Simulation summary

compound & symmetry & functional & remark & E_f [eV/atom] \\
\hline
Ge2Ga2Se5 & P-3m1 & PET-OMAD-S (machine-learned potential) & doubtful: it includes the strain energy of another functional's geometry & -0.35 \\
Cd1 S2 Sn1 & R3̄m & PET-OMat-S (machine-learned potential) & - & -0.45 \\
CdSiN2 & P-6m2 & DFT (PBE) & - & 0.72 \\
In6TeSe2S3 & Cm & SevenNet-l3i5+D3(BJ) (machine-learned potential) & - & -0.50 \\